Calculated properties

## gallium zinc oxide (amorphous, 1 Ga per 1 Zn), O atom (bonded to 1 Ga and 3 Zn; 2.49 Å from the defect) at an O vacancy holding one H (charge -1; as H on metal; the missing O was bonded to 2 Ga and 2 Zn; nearest metals Ga at 1.1 Å, Ga at 1.7 Å, Zn at 2.3 Å, Zn at 2.4 Å and Zn at 3.5 Å)
LAK on r²SCAN geometries results
remark: such values missed their lab check; a learned potential made the glass; metals trap two of the electrons
quadrupole coupling C_Q of ¹⁷O: -2.95 MHz

## amorphous In-Ga-Zn oxide (In:Ga:Zn = 2:3:1), O atom (bonded to 2 Ga; to 1 In and 2 Ga without the defect; 3.29 Å from the defect) at an O vacancy (charge +2; the missing O was bonded to 1 In and 2 Ga; nearest metals Ga at 2.2 Å, In at 2.2 Å, Ga at 2.8 Å, Zn at 3.0 Å and In at 3.1 Å)
r2SCAN meta-GGA results
remark: such values missed their lab check; a learned potential made the glass
quadrupole coupling C_Q of ¹⁷O: 5.43 MHz
field-gradient asymmetry η: 0.39

## amorphous In-Ga-Zn oxide (In:Ga:Zn = 3:2:1), O atom (bonded to 2 In and 1 Ga; 2.98 Å from the defect) at interstitial H (charge -1; as H on metal; nearest metals In at 1.8 Å, Ga at 2.4 Å, Ga at 2.9 Å, In at 2.9 Å and Zn at 3.0 Å)
LAK on r²SCAN geometries results
remark: such values missed their lab check; a learned potential made the glass; usually not the lowest form at this charge
quadrupole coupling C_Q of ¹⁷O: 5.07 MHz

## a-InGaZnO (In:Ga:Zn = 1:4:1), O atom (bonded to 3 Ga and 1 Zn; 3.13 Å from the defect) at an O vacancy (charge 0; the missing O was bonded to 1 In, 2 Ga and 1 Zn; nearest metals Ga at 1.5 Å, Zn at 1.7 Å, Ga at 2.3 Å, In at 2.3 Å and Ga at 3.5 Å)
HSE06 on r²SCAN geometries results
remark: such values missed their lab check; a learned potential made the glass; the sign means little, as η is near 1
quadrupole coupling C_Q of ¹⁷O: 3.22 MHz

## indium gallium oxide (amorphous, 2 In per 1 Ga), O atom (bonded to 3 In and 1 Ga; 3.01 Å from the defect) at two interstitial H from a split H2 (charge 0; as one H on metal and a hydroxyl; the metals nearest to either H are In at 1.7 Å, Ga at 2.5 Å, In at 2.7 Å, In at 2.8 Å and In at 3.0 Å)
r2SCAN meta-GGA results
remark: such values missed their lab check; a learned potential made the glass
quadrupole coupling C_Q of ¹⁷O: 2.34 MHz
field-gradient asymmetry η: 0.18

## gallium zinc oxide (amorphous, 2 Ga per 1 Zn), O atom (bonded to 2 Ga and 2 Zn; 2.38 Å from the defect) at an O vacancy holding two H (charge +2; as one H on metal and a hydroxyl; the missing O was bonded to 2 Ga and 2 Zn; nearest metals Ga at 1.7 Å, Ga at 2.3 Å, Zn at 2.4 Å, Zn at 2.5 Å and Ga at 3.5 Å)
HSE06 on r²SCAN geometries results
remark: such values missed their lab check; a learned potential made the glass
quadrupole coupling C_Q of ¹⁷O: -3.87 MHz

## amorphous InGaZnO4 of low density (4.75 g/cm³), O atom (neighbours Ga at 1.84 Å (which has 4 O), In at 2.12 Å (3 O), Zn at 2.13 Å (4 O), In at 2.21 Å (6 O); 3.18 Å from the defect) at an O vacancy holding one H (charge -1; as H on metal; the missing O was bonded to 3 In; nearest metals In at 1.7 Å, In at 1.7 Å, In at 2.2 Å, Zn at 3.1 Å and Zn at 3.3 Å)
r2SCAN meta-GGA results
remark: such values missed their lab check; a learned potential made the glass; it may ionize in a larger cell; metals trap two of the electrons, and in HSE06 such forms are almost never as stable as charge +1
quadrupole coupling C_Q of ¹⁷O: -1.54 MHz
field-gradient asymmetry η: 0.16

## indium gallium oxide (amorphous, 1 In per 2 Ga), O atom (bonded to 2 In and 1 Ga; 3.56 Å from the defect) at an O vacancy (charge +2; the missing O was bonded to 2 In and 1 Ga; nearest metals In at 2.1 Å, Ga at 2.2 Å, In at 2.5 Å, In at 2.9 Å and In at 3.1 Å)
LAK on r²SCAN geometries results
remark: such values missed their lab check; a learned potential made the glass; includes a lasting rearrangement of the glass
quadrupole coupling C_Q of ¹⁷O: 5.19 MHz

## a-InGaZnO (In:Ga:Zn = 3:1:1), O atom (bonded to 4 In at 2.11 to 2.52 Å), defect-free, quenched sample 8
r2SCAN meta-GGA results
remark: such values missed their lab check; a learned potential made the glass
quadrupole coupling C_Q of ¹⁷O: 3.12 MHz
field-gradient asymmetry η: 0.67

## a-InGaZnO (In:Ga:Zn = 1:2:1), O atom (bonded to 3 Ga; 3.85 Å from the defect) at interstitial H (charge +1; as a hydroxyl; nearest metals Ga at 2.5 Å, Ga at 2.5 Å, Zn at 2.9 Å, In at 3.0 Å and In at 3.9 Å)
r2SCAN meta-GGA results
remark: such values missed their lab check; a learned potential made the glass
quadrupole coupling C_Q of ¹⁷O: 5.74 MHz
field-gradient asymmetry η: 0.63

## amorphous In-Zn oxide (In:Zn = 5:1), O atom (bonded to 3 In and 1 Zn; 2.25 Å from the defect) at interstitial H (charge -1; as H on metal; nearest metals In at 1.7 Å, In at 2.5 Å, In at 3.1 Å, In at 3.3 Å and In at 3.4 Å)
HSE06 on r²SCAN geometries results
remark: such values missed their lab check; a learned potential made the glass; usually not the lowest form at this charge; includes a lasting rearrangement of the glass
quadrupole coupling C_Q of ¹⁷O: 4.06 MHz

## a-InGaZnO (In:Ga:Zn = 2:1:3), O atom (bonded to 3 In and 2 Zn; 2.65 Å from the defect) at an O vacancy holding one H (charge -1; as H on metal; the missing O was bonded to 1 In and 3 Zn; nearest metals In at 1.6 Å, Zn at 2.0 Å, Zn at 2.0 Å, Zn at 2.2 Å and Zn at 3.1 Å)
HSE06 on r²SCAN geometries results
remark: such values missed their lab check; a learned potential made the glass; it may ionize in a larger cell; metals trap two of the electrons, and in HSE06 such forms are almost never as stable as charge +1
quadrupole coupling C_Q of ¹⁷O: -2.62 MHz

## indium gallium oxide (amorphous, 1 In per 5 Ga), O atom (bonded to 3 Ga; to 4 Ga without the defect; 2.50 Å from the defect) at an O vacancy holding one H (charge -1; as H on metal; the missing O was bonded to 3 Ga; nearest metals Ga at 1.4 Å, Ga at 1.9 Å, Ga at 2.0 Å, Ga at 3.2 Å and Ga at 3.5 Å)
LAK on r²SCAN geometries results
remark: such values missed their lab check; a learned potential made the glass; metals trap two of the electrons, and in HSE06 such forms are almost never as stable as charge +1; the sign means little, as η is near 1
quadrupole coupling C_Q of ¹⁷O: -5.14 MHz

## indium zinc oxide (amorphous, 1 In per 5 Zn), O atom (bonded to 1 In and 3 Zn; 3.60 Å from the defect) at interstitial H (charge +1; as a hydroxyl; nearest metals Zn at 2.2 Å, Zn at 2.3 Å, Zn at 2.5 Å, Zn at 2.8 Å and Zn at 2.9 Å)
r2SCAN meta-GGA results
remark: such values missed their lab check; a learned potential made the glass
quadrupole coupling C_Q of ¹⁷O: 1.59 MHz
field-gradient asymmetry η: 0.45